First-principles data

YMn3Ga9 (C2/m, monoclinic), -1.5% uniaxial strain along [001] / DFT (PBEsol) / first-shell Mn bond distance (max.) 2.754 Å / average transverse strain 0.571 %
CrMn3Ni2 (Amm2, orthorhombic), +1.6% biaxial strain in the (001) plane / r2SCAN meta-GGA / first-shell Mn bond distance (max.) 2.511 Å / strain perpendicular to the (001) plane -1.415 %
MnFe4Pt3 (Pm, monoclinic), +2% biaxial strain in the (001) plane / DFT (PBEsol) / first-shell Mn bond distance (max.) 2.719 Å / strain perpendicular to the (001) plane -1.245 %
Zr8MnNi (C2/m), -1.5% uniaxial strain along [010] / r2SCAN meta-GGA / first-shell Mn bond distance (max.) 2.822 Å / average transverse strain 0.464 %